orthorhombic BiTaGa₂O₈ (Cmmm, No. 65), on the lattice of Ga2TaSbO8 by LDA -> calculated bandgap 0.58 eV
orthorhombic PtMgO₃ (Cmcm, No. 63) by r²SCAN -> formation energy per atom -1.51 eV per atom
cubic In₄ZnMgO₈ (F-43m, No. 216), -2.25% uniaxial strain along [111], other dimensions held by GGA-PBEsol -> calculated bandgap 1.63 eV
orthorhombic AgKSe (Cmcm, No. 63) by GGA-PBEsol -> lowest Γ-point phonon frequency excluding acoustic modes (imaginary reported as negative) 36.70 1/cm